Q: What does r2SCAN meta-GGA give for Ag₃Sn₅P₆ [I4̄3m]?
A: The computed minimum vertical gap between the valence and conduction bands is 0.81 eV.

Task: estimate the HSE06 hybrid DFT result for Bi₂CoIrSe₂ [P2₁].
Answer: computed minimum vertical gap between the valence and conduction bands 1.11 eV

Task: estimate the HSE06 hybrid DFT result for HgCdOSe [Pca2₁].
Answer: computed minimum vertical gap between the valence and conduction bands 0.34 eV and bandgap calculated with spin–orbit coupling (SOC) 0.16 eV

Q: What does HSE06 hybrid DFT give for rock salt BaO?
A: The computed minimum vertical gap between the valence and conduction bands is 3.30 eV, the bandgap calculated with spin–orbit coupling (SOC) is 3.26 eV, the mass density is 6.02 g cm⁻³ and the energy relative to competing phases is -498 meV atom⁻¹.
In the lab, BaO (Fm-3m) shows a smallest direct gap of 3.98 eV (NaCl type, single crystal, 2 K, direct gap at X point), a band gap of 3.8 eV and a density of 6.09 g/cm³ (halite, calculated from molar volume).

Task: estimate the HSE06 hybrid DFT result for delafossite AgGaO₂ [R3̄m].
Answer: computed minimum vertical gap between the valence and conduction bands 3.42 eV and bandgap calculated with spin–orbit coupling (SOC) 2.01 eV
As measured, it has a band gap of 2.4 eV (α). As measured, AgGaO2 (β, cristobalite structure, Pna21) has a band gap of 2.18 eV.

Task: estimate the HSE06 hybrid DFT result for Ca₂NbO₄F [Pnma].
Answer: computed minimum vertical gap between the valence and conduction bands 5.53 eV, mass density 3.62 g cm⁻³ and energy relative to competing phases -4 meV atom⁻¹

Task: estimate the HSE06 hybrid DFT result for Ca₃MgS₄ [R3̄m].
Answer: computed minimum vertical gap between the valence and conduction bands 4.31 eV

Q: What does HSE06 hybrid DFT give for NaScZr₂N₄ [R3̄m]?
A: The computed minimum vertical gap between the valence and conduction bands is 3.14 eV and the bandgap calculated with spin–orbit coupling (SOC) is 2.31 eV.

Q: What does HSE06 hybrid DFT give for CaLaLuHfO₆ [Pc]?
A: The computed minimum vertical gap between the valence and conduction bands is 6.22 eV.

Q: What does HSE06 hybrid DFT give for Li₂ZnGeS₄ [Pmn2₁]?
A: The computed minimum vertical gap between the valence and conduction bands is 3.42 eV.
Experiment gives Li2ZnGeS4 (β, monoclinic, Pc) a band gap of 3.49 eV.

Task: estimate the HSE06 hybrid DFT result for La₈Ga₁₅SbO₃₆ [Cm].
Answer: computed minimum vertical gap between the valence and conduction bands 2.89 eV, bandgap calculated with spin–orbit coupling (SOC) 2.69 eV, mass density 5.87 g cm⁻³ and energy relative to competing phases 119 meV atom⁻¹

Q: What does HSE06+D3 give for RbMo2O4F5 [Imm2]?
A: The computed minimum vertical gap between the valence and conduction bands is 5.55 eV, the bandgap calculated with spin–orbit coupling (SOC) is 4.54 eV, the mass density is 3.92 g cm⁻³ and the energy relative to competing phases is 5 meV atom⁻¹.